Calculated properties

C13H9MnNO5 (Imma, orthorhombic) was studied in r2SCAN+rVV10, where its nitrogen 2p occupation number per atom equals 2.2, its N 2p-band center vs. VBM (occupied states) equals -8.11 eV, its hydrogen 1s occupation number per atom equals 0.6, its H 1s-band center vs. VBM (occupied states) equals -7.42 eV, its manganese 3d occupation number per atom equals 5.2 and its Mn 3d-band center vs. VBM (occupied states) equals -1.80 eV. AlScSe3 (Pnma, orthorhombic) was studied in r2SCAN+rVV10, where its scandium 3d occupation number per atom equals 1.6, its aluminum 3p occupation number per atom equals 1.7, its selenium 4p occupation number per atom equals 4.7 and its Se 4p-band center vs. VBM (occupied states) equals -2.10 eV. Within r2SCAN+rVV10, C6H4Cl4GaNSTe (P-1, triclinic) is found to have a nitrogen 2p occupation number per atom of 3.7, a N 2p-band center vs. VBM (occupied states) of -4.26 eV, a hydrogen 1s occupation number per atom of 0.7, a H 1s-band center vs. VBM (occupied states) of -5.64 eV, a gallium 4s occupation number per atom of 0.9 and a Ga 4s-band center vs. VBM (occupied states) of -8.65 eV. NiO4PbPd (Imma, orthorhombic) was studied in r2SCAN+U, where its lead 6s occupation number per atom equals 1.7, its Pb 6s-band center vs. VBM (occupied states) equals -6.48 eV, its lead 6p occupation number per atom equals 1.0, its Pb 6p-band center vs. VBM (occupied states) equals -4.22 eV, its nickel 3d occupation number per atom equals 8.2 and its Ni 3d-band center vs. VBM (occupied states) equals -3.76 eV. Within r2SCAN+rVV10, InPo2Tl (I4/mcm, tetragonal) is found to have a thallium 6s occupation number per atom of 1.9, a Tl 6s-band center vs. VBM (occupied states) of -5.20 eV, a thallium 6p occupation number per atom of 1.1, a Tl 6p-band center vs. VBM (occupied states) of -3.62 eV, an indium 5s occupation number per atom of 1.2 and an In 5s-band center vs. VBM (occupied states) of -5.48 eV. Within r2SCAN+U, Np2O6Y (P-1, triclinic) is found to have an yttrium 4d occupation number per atom of 1.1, an Y 4d-band center vs. VBM (occupied states) of -3.63 eV, a neptunium 6d occupation number per atom of 1.4, a Np 6d-band center vs. VBM (occupied states) of -4.48 eV, a neptunium 5f occupation number per atom of 3.6 and a Np 5f-band center vs. VBM (occupied states) of -1.53 eV. GdCrRuO6 (Cc) was studied in r2SCAN+U, where its ruthenium 4d occupation number per atom equals 5.5, its Ru 4d-band center vs. VBM (occupied states) equals -4.26 eV, its oxygen 2p occupation number per atom equals 4.8 and its O 2p-band center vs. VBM (occupied states) equals -3.30 eV. Within r2SCAN meta-GGA, KPrP4O12 (P21) is found to have a potassium 3p occupation number per atom of 6.0, a K 3p-band center vs. VBM (occupied states) of -10.75 eV, a praseodymium 5d occupation number per atom of 1.1, a Pr 5d-band center vs. VBM (occupied states) of -3.53 eV, a phosphorus 3p occupation number per atom of 1.1 and a P 3p-band center vs. VBM (occupied states) of -5.59 eV. Within r2SCAN meta-GGA, La2RuIn (Amm2) is found to have a lanthanum 5d occupation number per atom of 2.1, a mean energy of the filled lanthanum 5d states measured from the Fermi level of -1.89 eV, a lanthanum 4f occupation number per atom of 0.2, a mean energy of the filled lanthanum 4f states measured from the Fermi level of -1.74 eV, a ruthenium 4d occupation number per atom of 7.4 and a mean energy of the filled ruthenium 4d states measured from the Fermi level of -2.14 eV. Y4MnGe8 (Pmm2) was studied in r2SCAN meta-GGA, where its germanium 4p occupation number per atom equals 2.8 and its mean energy of the filled germanium 4p states measured from the Fermi level equals -2.81 eV. AsB2Nb4Sn (P-6m2, hexagonal) was studied in r2SCAN meta-GGA, where its niobium 4d occupation number per atom equals 4.2, its mean energy of the filled niobium 4d states measured from the Fermi level equals -2.87 eV, its tin 5s occupation number per atom equals 1.4, its mean energy of the filled tin 5s states measured from the Fermi level equals -7.85 eV, its tin 5p occupation number per atom equals 2.6 and its mean energy of the filled tin 5p states measured from the Fermi level equals -3.28 eV. Within r2SCAN meta-GGA, B6Ti4V (Cmmm, orthorhombic) is found to have a titanium 3d occupation number per atom of 2.9, a mean energy of the filled titanium 3d states measured from the Fermi level of -1.81 eV, a vanadium 3d occupation number per atom of 3.8, a mean energy of the filled vanadium 3d states measured from the Fermi level of -2.66 eV, a boron 2p occupation number per atom of 2.6 and a mean energy of the filled boron 2p states measured from the Fermi level of -4.12 eV.